Computed values

With r2SCAN, we obtain for the NbWMn4(10-10) surface (P-3m1, trigonal) (film 4.1 angstroms in thickness) (remark: doubtful) a work function of 4.27 eV.
Calculations on the RuIrCu(001) surface (P4/nmm, tetragonal) (film 10.8 angstroms in thickness) with r2SCAN+D3(BJ)-ATM yield a work function of 5.23 eV.